Computed values

harmonic transition-state theory on RPBE//rev-vdW-DF2 gives the reaction SiH(CH3)3* → Si(CH3)3* + H* on Ir(111) precovered with 2.5 Me-amd per nm² (1.61 nm² cell, Me-amd: N,N'-dimethylacetamidinate) (remark: the path may rise further; only an estimate, as no saddle converged; may be too fast, as any rise to the separated fragments isn't counted) a log10 of the reactive uptake coefficient at 300 °C, excluding site blocking by the layer of -9.0.
harmonic transition-state theory on RPBE//rev-vdW-DF2 predicts that HCOOH* → COOH* + H* on Mo(110) precovered with 1.7 C6H6/nm² (A = 1.75 nm²) (remark: the barrier may be too high, as the path starts above the reactants' lowest state; any barrier to entering the layer is left out) has a log10 of the reactive uptake coefficient at 300 °C, excluding site blocking by the layer of -0.5.
harmonic transition-state theory on r2SCAN+rVV10//rev-vdW-DF2 predicts that the reaction Co(Me-amd)2* → Co(CH3NC(CH3)NCH2)(Me-amd)* + H* on Co/Si-terminated CoSi(100) precovered with 2.6 N(CH3)2 per nm² (1.56 nm² cell, Me-amd: N,N'-dimethylacetamidinate) (remark: the same calculation in rev-vdW-DF2 missed its lab check on clean surfaces' barriers; the slab's lower magnetic state isn't used; may be too fast, as any rise to the separated fragments isn't counted; may be bound too weakly, as this method favours another spin) has a log10 of the reactive uptake coefficient at 300 °C, excluding site blocking by the layer of 0.0.
harmonic transition-state theory on rev-vdW-DF2 gives the reaction (CH3)2NNH2* → N(CH3)2* + NH2* on Rh(111) precovered with 3.0 PF3 per nm² (1.01 nm² cell) (remark: this method missed its lab check on clean surfaces' barriers; the layer rearranges into a higher form than its reference, and a lower one may exist; any barrier to entering the layer is left out; may be too fast, as any rise to the separated fragments isn't counted) a log10 of the reactive uptake coefficient at 300 °C, excluding site blocking by the layer of 0.0.
harmonic transition-state theory on RPBE//rev-vdW-DF2 gives the reaction Ru(cod)(CO)3* → Ru(cod)(CO)2* + CO* on Ru(0001) precovered with 7.5 CO per nm² (1.59 nm² cell, cod: 1,5-cyclooctadiene) (remark: may be too fast, as any rise to the separated fragments isn't counted) a log10 of the reactive uptake coefficient at 300 °C, excluding site blocking by the layer of -15.6.
harmonic transition-state theory on rev-vdW-DF2 gives decomposition of Si3H8* to SiH3SiH2* + SiH3* on t-MoSi2(112) with Si termination and a precoverage of 6.5 Br/nm² (A = 1.24 nm²) (remark: this method missed its lab check on clean surfaces' barriers; the layer has a lower arrangement that the search missed; the barrier may be too high, as the path starts above the reactants' lowest state; the surface itself rearranges; the layer rearranges into a higher form than its reference, and a lower one may exist) a log10 of the reactive uptake coefficient at 300 °C, excluding site blocking by the layer of -17.9.
harmonic transition-state theory on rev-vdW-DF2 predicts that AlCl3* → AlCl2* + Cl* on Al-terminated RuAl(100) with 5.6 Cl nm⁻² preadsorbed (A = 1.07 nm²) (remark: this method missed its lab check on clean surfaces' barriers; the saddle has no imaginary mode on a rigid slab; the search may have missed a lower arrangement of the layer; any barrier to entering the layer is left out; may be too fast, as any rise to the separated fragments isn't counted) has a log10 of the reactive uptake coefficient at 300 °C, excluding site blocking by the layer of 0.0.
harmonic transition-state theory on r2SCAN+rVV10//rev-vdW-DF2 predicts that the reaction Ni(tmeda)Cl2* → Ni(CH3N(CH2)CH2CH2N(CH3)CH3)Cl2* + H* on Al/Ni-terminated NiAl(110) precovered with 11.0 H per nm² (1.64 nm² cell, tmeda: tetramethylethylenediamine) (remark: the same calculation in rev-vdW-DF2 missed its lab check on clean surfaces' barriers; any barrier to entering the layer is left out; may be too fast, as any rise to the separated fragments isn't counted; may be bound too weakly, as this method favours another spin) has a log10 of the reactive uptake coefficient at 300 °C, excluding site blocking by the layer of -5.0.